{"formula": "the reaction 2 RuCl4(g) + 7 [Al(CH3)2Cl]2(g) → Ru2Al3(s) + 11 Al(CH3)Cl2(g) + 17 CH3(g)", "xc": "optB88-vdW//rev-vdW-DF2", "remark": "this method missed its lab check, putting depositions too far uphill", "reaction energy (electronic) [eV]": 25.01, "reaction Gibbs energy at 200 °C with all gaseous species at partial pressures of 1 bar [eV]": 9.45, "reaction Gibbs energy at 300 °C with all gaseous species at partial pressures of 1 bar [eV]": 6.63, "reaction Gibbs energy at 400 °C with all gaseous species at partial pressures of 1 bar [eV]": 3.83}
{"formula": "reaction Ir(C2H4)2(acac)(g) + 47/2 O3(g) → Ir(s) + 9 CO2(g) + 47/2 O2(g) + 15/2 H2O(g)", "case": "acac: acetylacetonate", "xc": "RPBE//rev-vdW-DF2", "remark": "this method missed its lab check, putting depositions too far uphill", "reaction energy (electronic) [eV]": -83.76, "reaction Gibbs energy at 200 °C with all gaseous species at partial pressures of 1 bar [eV]": -94.05, "reaction Gibbs energy at 300 °C with all gaseous species at partial pressures of 1 bar [eV]": -96.27, "reaction Gibbs energy at 400 °C with all gaseous species at partial pressures of 1 bar [eV]": -98.43}
{"formula": "reaction MoO2Cl2(g) + 4 BH3(g) → Mo(s) + 2 BH2Cl(g) + 2 BH2OH(g) + H2(g)", "xc": "r2SCAN+rVV10//rev-vdW-DF2", "remark": "this method missed its lab check, putting depositions too far uphill", "reaction energy (electronic) [eV]": -4.39, "reaction Gibbs energy at 200 °C with all gaseous species at partial pressures of 1 bar [eV]": -4.14, "reaction Gibbs energy at 300 °C with all gaseous species at partial pressures of 1 bar [eV]": -4.13, "reaction Gibbs energy at 400 °C with all gaseous species at partial pressures of 1 bar [eV]": -4.12}
{"formula": "the reaction 3 Ir(acac)(CO)2(g) + 5/3 Si3H8(g) → Ir3Si5(s) + 3 CH3C(O)CHCCH2(g) + 3/2 CO2(g) + 9/2 CO(g) + 20/3 H2(g) + 3/2 H2O(g)", "case": "acac: acetylacetonate", "xc": "rev-vdW-DF2", "remark": "this method missed its lab check, putting depositions too far uphill", "reaction energy (electronic) [eV]": 1.89, "reaction Gibbs energy at 200 °C with all gaseous species at partial pressures of 1 bar [eV]": -6.76, "reaction Gibbs energy at 300 °C with all gaseous species at partial pressures of 1 bar [eV]": -8.36, "reaction Gibbs energy at 400 °C with all gaseous species at partial pressures of 1 bar [eV]": -9.98}
{"formula": "reaction 2 RhCp(CO)2(g) + 11 AlH(CH3)2(g) → Rh2Al9(s) + 2 AlCp(g) + 5/2 C2H2(g) + 4 CO(g) + 2 H2(g) + 17 CH4(g)", "xc": "optB88-vdW//rev-vdW-DF2", "remark": "this method missed its lab check, putting depositions too far uphill", "reaction energy (electronic) [eV]": -8.64, "reaction Gibbs energy at 200 °C with all gaseous species at partial pressures of 1 bar [eV]": -13.91, "reaction Gibbs energy at 300 °C with all gaseous species at partial pressures of 1 bar [eV]": -15.10, "reaction Gibbs energy at 400 °C with all gaseous species at partial pressures of 1 bar [eV]": -16.23}
{"formula": "reaction Rh(acac)(CO)2(g) + 21/2 O3(g) → Rh(s) + 4 CO2(g) + 3 CO(g) + 21/2 O2(g) + 7/2 H2O(g)", "case": "acac: acetylacetonate", "xc": "RPBE//rev-vdW-DF2", "remark": "this method missed its lab check, putting depositions too far uphill", "reaction energy (electronic) [eV]": -34.50, "reaction Gibbs energy at 200 °C with all gaseous species at partial pressures of 1 bar [eV]": -41.10, "reaction Gibbs energy at 300 °C with all gaseous species at partial pressures of 1 bar [eV]": -42.46, "reaction Gibbs energy at 400 °C with all gaseous species at partial pressures of 1 bar [eV]": -43.79}
{"formula": "reaction Co(acac)2(g) + 3 AlH(CH3)2(g) → CoAl(s) + 2 AlH2(CH3)(g) + 2 CH2CCHCCH(g) + 4 CO(g) + 17/2 H2(g)", "case": "acac: acetylacetonate", "xc": "r2SCAN+rVV10//rev-vdW-DF2", "remark": "this method missed its lab check, putting depositions too far uphill", "reaction energy (electronic) [eV]": 17.14, "reaction Gibbs energy at 200 °C with all gaseous species at partial pressures of 1 bar [eV]": 6.91, "reaction Gibbs energy at 300 °C with all gaseous species at partial pressures of 1 bar [eV]": 5.21, "reaction Gibbs energy at 400 °C with all gaseous species at partial pressures of 1 bar [eV]": 3.52}
{"formula": "reaction Ru(dmpd)2(g) + 3/2 (CH3)3CNH2(g) → Ru(s) + 37/4 C2H4(g) + 3/2 HCN(g)", "case": "dmpd: 2,4-dimethylpentadienyl", "xc": "r2SCAN+rVV10//rev-vdW-DF2", "remark": "this method missed its lab check, putting depositions too far uphill", "reaction energy (electronic) [eV]": 9.56, "reaction Gibbs energy at 200 °C with all gaseous species at partial pressures of 1 bar [eV]": 2.15, "reaction Gibbs energy at 300 °C with all gaseous species at partial pressures of 1 bar [eV]": 0.78, "reaction Gibbs energy at 400 °C with all gaseous species at partial pressures of 1 bar [eV]": -0.58}
{"formula": "the reaction IrF6(g) + 7 AlI3(g) → IrAl(s) + 6 AlFI2(g) + 9/2 I2(g)", "xc": "optB88-vdW//rev-vdW-DF2", "remark": "this method missed its lab check, putting depositions too far uphill", "reaction energy (electronic) [eV]": -6.88, "reaction Gibbs energy at 200 °C with all gaseous species at partial pressures of 1 bar [eV]": -8.68, "reaction Gibbs energy at 300 °C with all gaseous species at partial pressures of 1 bar [eV]": -9.04, "reaction Gibbs energy at 400 °C with all gaseous species at partial pressures of 1 bar [eV]": -9.40}
{"formula": "reaction 4 TiAl(s) + AlCl3(g) → 5/2 TiAl2(s) + 3/2 TiCl2(s)", "xc": "rev-vdW-DF2", "remark": "this method missed its lab check, putting depositions too far uphill", "reaction energy (electronic) [eV]": -2.17, "reaction Gibbs energy at 200 °C with all gaseous species at partial pressures of 1 bar [eV]": -0.99, "reaction Gibbs energy at 300 °C with all gaseous species at partial pressures of 1 bar [eV]": -0.77, "reaction Gibbs energy at 400 °C with all gaseous species at partial pressures of 1 bar [eV]": -0.54}
{"formula": "reaction 1.321 TaSi2(s) + TaBr5(g) → 0.4643 Ta5Si3(s) + 5/4 SiBr4(g)", "xc": "optB88-vdW//rev-vdW-DF2", "remark": "this method missed its lab check, putting depositions too far uphill", "reaction energy (electronic) [eV]": 0.06, "reaction Gibbs energy at 200 °C with all gaseous species at partial pressures of 1 bar [eV]": -0.07, "reaction Gibbs energy at 300 °C with all gaseous species at partial pressures of 1 bar [eV]": -0.09, "reaction Gibbs energy at 400 °C with all gaseous species at partial pressures of 1 bar [eV]": -0.11}
{"formula": "net reaction RhCl(PF₃)₂(g) + 2Al(CH₃)₃(g) = RhAl(s) + Al(CH₃)₂Cl(g) + 2PF₃(g) + 4CH₃(g)", "xc": "r2SCAN+rVV10//rev-vdW-DF2", "remark": "this method missed its lab check, putting depositions too far uphill", "reaction energy (electronic) [eV]": 3.29, "reaction Gibbs energy at 200 °C with all gaseous species at partial pressures of 1 bar [eV]": 0.27, "reaction Gibbs energy at 300 °C with all gaseous species at partial pressures of 1 bar [eV]": -0.26, "reaction Gibbs energy at 400 °C with all gaseous species at partial pressures of 1 bar [eV]": -0.79}